First-principles data

We ran harmonic transition-state theory on optB88-vdW//rev-vdW-DF2 on the loss of one O atom from adsorbed MoO2I2 to the Mo(110) surface, leaving MoOI2* and O*, at a CO precoverage of 10.7 per nm² (1.12 nm² cell) (remark: the same calculation in rev-vdW-DF2 missed its lab check on clean surfaces' barriers; the layer rearranges into a higher form than its reference, and a lower one may exist; the saddle has no imaginary mode on a rigid slab; may be too fast, as any rise to the separated fragments isn't counted) and found that its log10 of the forward rate constant in s⁻¹ (200 °C) is 4.7, its log10 of the forward rate constant in s⁻¹ (300 °C) is 6.1 and its log10 of the forward rate constant in s⁻¹ (400 °C) is 7.1. We ran harmonic transition-state theory on rev-vdW-DF2 on the dissociation of adsorbed CH2CHCHCH2 into adsorbed CH2CHCHCH and H on Rh(100) (remark: this method missed its lab check on barriers) and found that its log10 of the forward rate constant in s⁻¹ (200 °C) is 8.5, its log10 of the forward rate constant in s⁻¹ (300 °C) is 9.3, its log10 of the forward rate constant in s⁻¹ (400 °C) is 9.8, its log10 of the backward rate constant in s⁻¹ (300 °C, per site at unit coverages) is 8.3 and its log10 of the reaction probability per collision from the gas (300 °C) is 0.0.